Calculations on the NbPtSi (110) surface [Pnma] (9.8 Å slab) with DFT (r2SCAN) yield a γ_surf of 2.33 J m-2.
With hybrid DFT (HSE06), we obtain for the Ta₂Nb₂Ru (101) surface [I4/mmm] (9.4 Å slab) a work function φ of 3.38 eV.
Calculations on a Bᵢ× center in YZr₃Al₈ [R3m] (pure-element reservoirs, 36-atom supercell) with MACE-MPA-0 (machine-learned potential) yield an E_f of 1.75 eV.
With DD-r2SCANH, we obtain for TiBr2 [Cm] a calculated band-gap energy of 1.12 eV.
Calculations on the (010) surface of InAl2Sb3 [Imm2] (6.7 Å film) with TPSS yield a valence band maximum below the vacuum level of 4.79 eV.
With TM, we obtain for TiMoSi [P31m] a DOS within ~0.4 eV of EF of 0.827 states/eV per atom.
Calculations on the InAl₃AsSb₃ (010) surface [Cm] (4.3 Å slab) with PET-OMAD-S (machine-learned potential) yield a γ_surf of 0.50 J m-2.
Calculations on the BaMgIn₃ (100) surface [I4̄m2] (9.5 Å slab) with mTASK yield a DOS within ~0.2 eV of EF of 0.344 states/eV per atom.
With hybrid DFT (HSE06), we obtain for a V_N× center in U₂N₂S [P3̄m1] (supercell of 30 atoms) a total spin magnetic moment of the cell of 27 μ_B and a largest local magnetic moment (spin contribution) of 1.704 μ_B.
Calculations on WMo2NbC4 [Imm2] with DFT (PBEsol) yield a formation energy from the elements of -0.22 eV per atom.
With DFT (r2SCAN), we obtain for MgYSn2 [I4/mmm] a DOS within ~0.2 eV of EF of 0.422 states/eV per atom and a ⟨vF⟩ of 6.852 10⁵ m/s.
Calculations on a neutral Ru-on-Pt antisite (site 2 of 5) in RuPt14Pd [P4/mmm] (32-atom cell, from the pure elements) with DFT (PBEsol) yield an E_f of 0.39 eV.
Calculations on a neutral Si vacancy (site 3 of 3) in SnGe8Si3 [Pm] (24-atom cell, from the pure elements) with DFT-LDA (remark: doubtful: it includes the strain energy of another functional's geometry) yield an E_f of 2.22 eV.
With r2SCAN+rVV10, we obtain for Sc₄Ni₄Ga₃Si [P2/m] (remark: doubtful: it includes the strain energy of another functional's geometry) a formation energy from the elements of -0.69 eV per atom.
Calculations on CaMg₅Ag₂ [Immm] with r2SCAN+D3(BJ)-ATM yield a volume of 22.5 Å^3/atom.
With TASK, we obtain for a 2D sheet of InTaOBr₄ [C2] (1L) a conduction band minimum below the vacuum level of 4.76 eV.